DFT results

Q: What does scalar-relativistic LDA give for an isolated pair of neutral As and Rh atoms (lowest electronic state found, spin-unrestricted) (remark: unlike r2SCAN's)?
A: The net number of unpaired spins at a separation of 1.2 Å is 0.00.

Task: estimate the scalar-relativistic LDA result for the isolated neutral Fe–Xe diatomic system (different orbitals for different spins, lowest state found) (remark: unlike r2SCAN's).
Answer: net number of unpaired spins at a separation of 2 Å 2

Task: estimate the scalar-relativistic ωB97M-V result for the isolated neutral Nb–Ag diatomic system (different orbitals for different spins, lowest state found) (remark: unlike r2SCAN's).
Answer: net number of unpaired spins at a separation of 0.5 Å 4

Task: estimate the scalar-relativistic ωB97M-V result for the isolated neutral Ge–Ta diatomic system (different orbitals for different spins, lowest state found) (remark: unlike r2SCAN's).
Answer: net number of unpaired spins at a separation of 1 Å 1, net number of unpaired spins at a separation of 1.6 Å 1, net number of unpaired spins at a separation of 1.8 Å 1, net number of unpaired spins at a separation of 2 Å 1 and net number of unpaired spins at a separation of 2.2 Å 1

Q: What does scalar-relativistic r²SCAN give for the isolated neutral Sb–Hg diatomic system (different orbitals for different spins, lowest state found)?
A: The net number of unpaired spins at a separation of 1.5 Å is 1, the net number of unpaired spins at a separation of 1.6 Å is 1, the net number of unpaired spins at a separation of 1.8 Å is 1, the net number of unpaired spins at a separation of 2 Å is 1, the net number of unpaired spins at a separation of 2.2 Å is 1 and the net number of unpaired spins at a separation of 2.4 Å is 3.

Q: What does scalar-relativistic MP2 give for an isolated pair of neutral Mn and Au atoms (lowest electronic state found, spin-unrestricted) (remark: unlike r2SCAN's)?
A: The net number of unpaired spins at a separation of 1.3 Å is 2 and the net number of unpaired spins at a separation of 1.5 Å is 6.

Q: What does scalar-relativistic LDA give for the isolated neutral B–Ne diatomic system (different orbitals for different spins, lowest state found) (remark: unlike r2SCAN's)?
A: The net number of unpaired spins at a separation of 0.15 Å is 1 and the net number of unpaired spins at a separation of 0.35 Å is 1.

Task: estimate the scalar-relativistic PBE0 result for an isolated pair of neutral La atoms (lowest electronic state found, spin-unrestricted) (remark: unlike r2SCAN's).
Answer: net number of unpaired spins at a separation of 0.4 Å 2, net number of unpaired spins at a separation of 2 Å 0.00 and net number of unpaired spins at a separation of 2.6 Å 0.00